Computed values

HBr adsorbed on aminated monoclinic HfO2(001), with 3.8 bridging NH2 and 3.8 bridging OH per nm², coverage 0.95 per nm², intact | rev-vdW-DF2//r2SCAN+rVV10 (remark: not checked against measurements; the surface is metastable, as it has a lower form; at best metastable, as a reacted form is lower in r2SCAN+rVV10) | adsorption energy (negative if bound): -0.29 eV
3C-SiC (F-43m) at a substitutional As doping level of 7.6×10²⁰/cm³ (1.56% of Si sites), periodic array of neutral dopants, at the undoped r2SCAN lattice, no spin-orbit coupling | LAK on r2SCAN geometries (remark: the same calculation in HSE06 missed its lab check) | Fermi level above the valence band edge: 2.511 eV | optical effective mass of the electrons: 0.353 m_e | unscreened plasma energy: 1.72 eV
tetragonal P42/nmc Hf0.5Zr0.5O2 with Ga and V substituting 9.38% and 9.38% of the cations, respectively, stress-free, one quasi-random Hf13Zr13Ga3V3O64 cell | HSE06 (remark: not checked against measurements; the tetragonal cell is distorted, and is tetragonal only on average) | mean optical permittivity: 4.59
Sr-doped tetragonal (P42/nmc) Hf0.5Zr0.5O2 with Sr on 9.38% of cation sites and compensating vacancies on 4.69% of O sites, stress-free, one quasi-random Zr15Hf14Sr3O61 cell | r2SCAN+rVV10 (remark: the tetragonal cell is distorted, and is tetragonal only on average; nearer to cubic than to tetragonal) | mean Bader charge of Sr: 1.60 e | mean Bader charge of Hf: 2.73 e | mean Bader charge of Zr: 2.69 e | mean Bader charge of O: -1.37 e
gaseous Si(vinyl)3, name: trivinylsilicon | CCSD(T)//ωB97X-D3(BJ) (remark: not checked against measurements) | vertical ionization energy: 6.71 eV | adiabatic ionization energy: 6.07 eV | vertical electron affinity: 0.83 eV | adiabatic electron affinity: 1.35 eV | anion vertical detachment energy: 1.87 eV
adsorbed AlH3 on Al-terminated Al3Ti(110) | RPBE//rev-vdW-DF2 (remark: the same calculation in rev-vdW-DF2 missed its lab check) | adsorption energy (negative if bound): -1.57 eV | formation energy (against Al(s) and H2(g)): -0.27 eV
CH2C(C)CH2* → CH2CC* + CH2* on Al-terminated θ-CuAl2(001) | rev-vdW-DF2 (remark: not checked against measurements; the surface itself rearranges) | reaction energy (each species adsorbed separately): 0.15 eV
initially bare InP(110), after adsorbing 2.7 F per nm², 1.47 nm² cell | HSE06//r2SCAN+rVV10 (remark: a rebuilt layer, which a real surface needn't reach; r2SCAN+rVV10 missed its lab check on level shifts) | highest occupied level of the slab's upper half (relative to vacuum): -5.64 eV | lowest unoccupied level of the slab's upper half (relative to vacuum): -3.72 eV
SiH2* on Ni(111) | rev-vdW-DF2 | net Bader charge on the adsorbate: 0.40 e | work function change on adsorption (one adsorbate per 0.85 nm²): -0.32 eV | highest harmonic wavenumber of the adsorbate: 2127 cm-1
reaction Ti(N(CH3)2)2Cl* → Ti(N(CH3)2)2* + Cl* on Si-terminated C49-TiSi2(021) (axes a < c < b) | optB88-vdW//rev-vdW-DF2 (remark: this method puts whole depositions too far uphill) | reaction energy (each species adsorbed separately): 0.03 eV
zincblende boron arsenide, V(As) defect, in its lowest form at each charge | HSE06 (remark: the same atoms are lower as another defect; not checked against measurements) | isotropic principal value of the elastic dipole (positive if it expands the crystal) (charge +1, Fermi level at the valence band top): -1.1 eV
gas-phase reaction InI → In + I | r2SCAN-D4//PBE0-D3(BJ) (remark: not checked against measurements; spin-orbit coupling is treated only roughly) | bond dissociation enthalpy at 298 K: 311.1 kJ/mol
InGaZnO4 (R3m) with Hf on 11.1% of the In sites (1.4×10²¹ cm⁻³), crystal with Ga and Zn in separate layers, periodic array of neutral dopants, at the undoped r2SCAN lattice, site symmetry m, no spin-orbit coupling | r2SCAN (remark: the same calculation in HSE06 missed its lab check; another form is close in energy, and other methods may prefer it) | calculated change in the band gap (undoped host with as many electrons in jellium): -0.002 eV | rise of the absorption edge (undoped host with as many electrons in jellium): 1.355 eV | optical effective mass (undoped host with as many electrons in jellium): 0.465 m_e | unscreened plasma energy (undoped host with as many electrons in jellium): 2.01 eV
Lu-Ni-Ga compound Lu4NiGa12 (Im-3m), r2SCAN structure | PBEsol + Boltzmann transport with a constant mean free path (remark: not checked against measurements) | transverse orbital magnetoresistance Δρ/ρ (averaged over three axes, with field times mean free path at 100 T nm): 12 % | transverse orbital magnetoresistance Δρ/ρ (averaged over three axes, with field times mean free path at 1000 T nm): 270 % | longitudinal orbital magnetoresistance Δρ/ρ (averaged over three axes, with field times mean free path at 100 T nm): 7.3 % | longitudinal orbital magnetoresistance Δρ/ρ (averaged over three axes, with field times mean free path at 1000 T nm): 54 %
Si(100)-(2×1), with one H on each dimer atom, RuO4 adsorbed, 1.18 nm² cell, gas at 10 Pa | transition-state theory on rev-vdW-DF2//r2SCAN+rVV10 (remark: not checked against measurements; a lower, reacted state exists; an electron probably moves on adsorption) | log10 of the equilibrium fractional coverage by the intact molecule, ignoring reactions (250 °C): -8.7
rhodium aluminide (Pm-3m), freestanding 0.21 nm thick membrane with (110) surface orientation, made, 1 atomic layer, 300 K, current along [001] | PBEsol on rescaled r2SCAN geometries (remark: not checked against measurements) | ballistic conductance per width (Fermi level shifted by -0.2 eV): 5.10 G₀/nm | ballistic conductance per width (Fermi level shifted by -0.1 eV): 4.33 G₀/nm | ballistic conductance per width (Fermi level shifted by +0.1 eV): 3.44 G₀/nm | ballistic conductance per width (Fermi level shifted by +0.2 eV): 3.02 G₀/nm
Cl2 on CH3-passivated amorphous SiO2 with 4.1 Si-bound CH3 groups per square nanometre, coverage 0.69 per nm², reacted: split into CH3Cl (with CH3 from the surface, unbound) and Cl (on Si), 1 Cl-Cl bond opened | RPBE-D3//r2SCAN+rVV10 (remark: not checked against measurements; one small patch, and a learned potential made the glass; other products may be lower) | reactive adsorption energy from the gas (negative if exothermic): -3.49 eV
amorphous-phase InGaZnO4, O atom (bonded to 2 In and 2 Zn; 3.12 Å from the defect) at an O vacancy (charge 0; the missing O was bonded to 1 In and 2 Ga; nearest metals Ga at 1.6 Å, Ga at 1.8 Å, In at 2.3 Å, Zn at 2.9 Å and Zn at 3.0 Å) | r2SCAN (remark: such values missed their lab check; a learned potential made the glass) | quadrupole coupling C_Q of ¹⁷O: 1.98 MHz | field-gradient asymmetry η: 0.30
wurtzite Al0.75Sc0.25N with La on 8.33% of the cation sites, (0001) film at -3% biaxial strain, one quasi-random Al32Sc12La4N48 cell, uniform polarization reversal through the layered hexagonal structure | r2SCAN (remark: not checked against measurements) | switching barrier: 459.7 meV per formula unit | energy of the reversed state relative to the start, with the dopants left in place: 17.7 meV per formula unit | spontaneous polarization (half the charge switched along c): 126.9 μC/cm²
hexagonal lanthanum oxide (P-3m1), O(i) defect, charge +1, spin 1/2, about Ci symmetry, nucleus: La with 7 O at 2.29 to 2.73 Å, 2.6 Å from the atom with the most spin, mean of 2 alike | r2SCAN on HSE06 geometries (remark: this charge is never the stable one; the isotropic part lacks core polarization) | isotropic ¹³⁹La hyperfine coupling a: -4.17 MHz | axial ¹³⁹La hyperfine coupling b (A∥ = a + 2b): 3.59 MHz
beta-gallium oxide (C2/m), V(Ga)-Sn(Ga) pair, in its lowest form at each charge | r2SCAN (remark: its two charges lie on unlike sites or axes; not checked against measurements) | transition level above valence band (0/-2): 0.93 eV | pressure coefficient of the transition level's height above the valence band (0/-2): 17 meV/GPa | pressure coefficient of the transition level's depth below the conduction band (0/-2): 28 meV/GPa
clean (0001) surface of cobalt, surface Co atom (bonded to H and 9 Co, and to Si of the adsorbate; 0.1 Å above the adsorbate-free surface's top heavy atom; one of 2 alike) beside reacted SiH2Cl2 (split into Cl2Si (on Co) and 2 × H (on Co)), coverage 1.19 per nm² | r2SCAN+rVV10 (remark: other products may be lower) | bond length Co-H: 1.65 Å | shortest bond length Co-Co: 2.43 Å | longest bond length Co-Co: 2.56 Å | bond length Co-Si (to the adsorbate): 2.20 Å
gaseous ethoxytrimethylsilane (SiMe3(OEt)), C atom (bonded to 3 H and Si; one of 3 alike), isolated molecule | r2SCAN on r2SCAN+rVV10 geometries | Bader charge of C (ground state): -0.68 e | Bader charge of C (with the core hole, counting its charge): -1.38 e | range of the initial-state C 1s shifts over the like atoms (highest less lowest): 0.06 eV
near-interface N dangling bond with three Ga back bonds for SiO2 on polar-oriented GaN, 1.0 Å into the GaN from interface 2, the N face, (000-1), of GaN against SiO2, total charge 0, reaction: N• + H2 → N-H + H | HSE06 (remark: one path at one site in one model; not checked against measurements) | energy of the transition state relative to the neutral dangling bond alone and H2 in the gas: 1.19 eV | reaction energy from separated reactants to separated products: -0.15 eV